First-principles data

[HSE] bixbyite In2O3 (space group Ia-3), interstitial Ni, charge +2, 2 unpaired electrons: distance from Ni to In (the 2nd to 4th nearest In) = 2.64 Å, stretching force constant between Ni and In (the 2nd to 4th nearest In) = 5.5 eV/Å²